We ran r2SCAN on TaCr₃Cu₂S₈ [No. 53] and found that its energy above hull is 0.0 meV/atom, its cohesive energy is 4.53 eV/atom, its density is 4.87 g/cm³ and its formation energy with spin-orbit coupling is -0.971 eV/atom. When Pt₃Rh₁₂Co [No. 123] is calculated with r2SCAN, the magnetic moment is 0.00 μB per atom. When HfCrAgS₄ [No. 8] is calculated with r2SCAN, the electron effective mass is 0.73 electron masses. We ran r²SCAN+U on Mn3FeSn2(PO4)6 [P1] and found that its nearest neighbours (P–O) is 1.49 Å, its nearest neighbours (Fe–O) is 1.90 Å, its nearest neighbours (Mn–O) is 1.90 Å and its nearest neighbours (Sn–O) is 2.06 Å. We ran r²SCAN+U on Ni₂ZnO₄ [No. 88] and found that its volume is 9.8 Å³ per atom. When AlIr₂TiLa [No. 119] is calculated with r2SCAN, the mean Bader charge (La) is 1.56 e, the mean Bader charge (Ti) is 1.41 e, the mean Bader charge (Ir) is -2.41 e and the mean Bader charge (Al) is 1.85 e. We ran r²SCAN + SOC on NiV₆Ge [No. 200] and found that its orbital moments (spins along a, V) is -0.005 μB and its orbital moments (spins along a, Ni) is 0.021 μB. We ran r2SCAN on AlTi₃N [No. 12] and found that its unscreened plasma energy of free electrons is 2.01 eV, its least unscreened plasma energy over polarisations is 1.75 eV, its lowest plasmon is 15.41 eV, its sunlight absorbed by an opaque piece is 44 %, its daylight through a 10 nm film is 24 % and its width of hyperbolic range is 0.00 eV. We ran r²SCAN+rVV10 on RhNiBa₂ [No. 160] and found that its field gradient Vzz (Ni) is -4.42 ×10²¹ V/m², its field gradient's asymmetry (Ni) is 0.00, its quadrupole coupling size (Ni) is 17.3 MHz, its highest NQR line (Ni) is 8.66 MHz, its field gradient Vzz (Rh) is 0.78 ×10²¹ V/m² and its field gradient's asymmetry (Rh) is 0.00. We ran r2SCAN on Zn₂Cu₉La [No. 141] and found that its reflectance (450 nm) is 54 %, its reflectance (550 nm) is 59 %, its reflectance (633 nm) is 76 % and its reflectance (650 nm) is 78 %. When ZrPdCu2 [Pmmn] is calculated with r2SCAN, the states at the Fermi level per eV per atom of its element (Zr 4d) is 0.86, the states at the Fermi level per eV per atom of its element (Pd 4d) is 0.16 and the states at the Fermi level per eV per atom of its element (Cu 3d) is 0.10. When Te₂SO₇ [No. 31] is calculated with r2SCAN, the r2SCAN gap without the coupling is 4.09 eV.